Computed values

We ran DFT-PBE on Pd3RbKTe4 (Fdd2) and found that its mean interatomic distance between potassium and its 15 nearest neighbouring atoms is 3.958 Å.